First-principles data

crystal  space group  case  functional  remark  result
C6H18Cr2N12  R-3, #148  -  rVV10  doubtful: two programs disagree under rVV10  hole effective mass (harmonic mean over directions) 7.219 mₑ
WMo2Se4Te2  P3m1  +3.6% uniaxial strain along [11-20]  r2SCAN+D3(BJ)  -  hole effective mass (harmonic mean over directions) 0.758 mₑ; elastic strain energy 12.69 meV/atom; uniaxial stress (+ tensile, − compressive) 4.887 GPa
aluminium monosulfide  Pnnm, #58  -  r2SCAN meta-GGA  -  hole effective mass (harmonic mean over directions) 0.988 mₑ; Hill shear modulus 20.30 GPa; polycrystalline Young's modulus (Hill) 51.86 GPa; ν_VRH 0.277; polycrystalline longitudinal sound velocity 5.587 km/s
SiGeO4  I-4  +3.6% shear strain between [100] and [001]  HSE06 hybrid DFT  doubtful: two programs disagree under PBEsol  hole effective mass (harmonic mean over directions) 5.663 mₑ
Ca2ZnO2I2  C2/m, #12  -  GGA-PBEsol  -  hole effective mass (harmonic mean over directions) 0.647 mₑ; median energy of optical excitations 6.351 eV
Pb3STeSe  C2/m  +1.2% biaxial strain in the (100) plane  HSE06 hybrid DFT  doubtful  hole effective mass (harmonic mean over directions) 0.146 mₑ
C6H5N3OSe  P21  at 6 GPa  rVV10  -  hole effective mass (harmonic mean over directions) 3.789 mₑ
YGaN2  R-3m, #166  -  LAK  -  hole effective mass (harmonic mean over directions) 0.749 mₑ
KLi2LaCl6  R3, #146  -  MGGAC  doubtful  hole effective mass (harmonic mean over directions) 4.111 mₑ
calcium zirconium oxide  Amm2, #38  -  r2SCAN meta-GGA  -  hole effective mass (harmonic mean over directions) 1.548 mₑ; median energy of optical excitations 8.326 eV
ScGaMgO4  R3m  -  r2SCAN meta-GGA  doubtful  hole effective mass (harmonic mean over directions) 1.454 mₑ
CsZnP  P-6m2  -0.8% uniaxial strain along [1-100]  PBEsol+D3(BJ)  -  hole effective mass (harmonic mean over directions) 0.269 mₑ; elastic strain energy 0.515 meV/atom; uniaxial stress (+ tensile, − compressive) -0.774 GPa
KAgC2N2  R-3m  -  r2SCAN meta-GGA  -  hole effective mass (harmonic mean over directions) 2.714 mₑ
1T-hafnium(IV) selenide  P-3m1, #164  +1.5% uniaxial strain along [0001]  r2SCAN+D3(BJ)  -  hole effective mass (harmonic mean over directions) 0.273 mₑ; elastic strain energy 0.494 meV/atom; uniaxial stress (+ tensile, − compressive) 0.486 GPa
carbon disulphide  P4_2/mnm, #136  -  DFT-LDA  doubtful  hole effective mass (harmonic mean over directions) 1.189 mₑ
LiAcFeH6  P3m1  -  r2SCAN meta-GGA  doubtful  hole effective mass (harmonic mean over directions) 7.096 mₑ